Formula	Space group	System	Functional	Remark	top zone-centre optical mode [1/cm]	experiment
cubic AgSnSb	F-43m	uniaxial [001] strain of +2.25%	PBEsol+D3(BJ)	without LO-TO splitting	125	-
Sn4Se3Te	R-3m	+1.5% biaxial strain in the (0001) plane	DFT-r2SCAN	without LO-TO splitting	151	-
trigonal Ti3MoGe2	P-3m1	-	DFT-PBEsol	without LO-TO splitting	306	-
open-framework Si (Si24)	-	+2.25% shear, axes [010] and [001]	SevenNet-0 (machine-learned potential)	without LO-TO splitting	430	unstrained Si (Fd-3m): highest zone-centre phonon 520 cm⁻¹ (Raman scattering)
Ta2AsP	Imm2	-	DFT-PBEsol	without LO-TO splitting	385	-
In3Ga5Se5S3	P3m1	-	r2SCAN+D3(BJ)	without LO-TO splitting	321	-
ScIr2Ga	Fm-3m	+2% biaxial strain in the (110) plane, other dimensions held	DFT-HSE06	without LO-TO splitting	287	-
cubic CaAgRhH6	F-43m	uniaxial [001] strain of +1.5%	DFT-r2SCAN	without LO-TO splitting	1956	-